First-principles data

[DFT-HSE06] monoclinic SnGe₂O₆ (space group C2/c): computed minimum direct band gap = 4.33 eV, computed fundamental gap including spin–orbit effects = 4.22 eV
[DFT-r2SCAN] monoclinic ZrV₂Se₄ (space group C2/m): computed minimum direct band gap = 0.26 eV
[r²SCANh] tetragonal Be₁₆GeSi₁₅As₃₂ (space group I-4): formation enthalpy = -0.3 eV atom⁻¹
[DFT-r2SCAN] cubic Sr₃CdO (space group Pm-3m), spin-restricted: formation enthalpy = -1.3 eV atom⁻¹